Simulation summary

Q: What does SCAN give for triclinic SnGe<sub>2</sub>Si<sub>4</sub> [P1]?
A: The density of states within about 0.4 eV of the Fermi energy is 0.093 states/eV per atom.

Task: estimate the HSE06 result for a Bi-on-Mo substitution (BiMo) (site 1 of 3) in orthorhombic Ti<sub>5</sub>Mo<sub>3</sub>N<sub>4</sub> [Pmm2] (1-in-6 replacement).
Answer: density of states within about 0.4 eV of the Fermi energy 0.426 states/eV per atom

Q: What does PBEsol give for the (11-20) facet of trigonal CsPbBiCl<sub>6</sub> [P312] (film thickness 7.3 Å)?
A: The theoretical E<sub>g</sub>^dir is 3.454 eV.

Task: estimate the PBEsol result for the (101) surface of Hg2SiS4 [I-42m] (15.1 Å film).
Answer: theoretical band gap 1.49 eV